Calculated properties

Formula  Symmetry  Theory  Result
Mg4ZnSe5  R3m  G0W0 with spin-orbit coupling  theoretical band gap 3.52 eV
In4AlAs5  #5  HSE06  volume per atom 27.2 Å³ per atom